{"compound": "Cs2Rb3KTa2O8", "space_group": "R3", "system": "(10-10) surface", "method": "DFT (r2SCAN)", "surface energy [J/m2]": 0.23}
{"compound": "Ca3SnS4", "space_group": "Pm-3m", "system": "(110) surface", "method": "DFT (r2SCAN)", "surface energy [J/m2]": 0.56}